{"formula": "CCHC(CC)CC on Al/Ru-terminated RuAl(110)", "xc": "rev-vdW-DF2", "nearest-neighbour C_ads–Ru_surf distance [angstrom]": 1.90, "nearest-neighbour C_ads–Al_surf distance [angstrom]": 2.06, "longest C-C bond length in the adsorbate [angstrom]": 1.49, "C–H bond distance in the adsorbate [angstrom]": 1.09}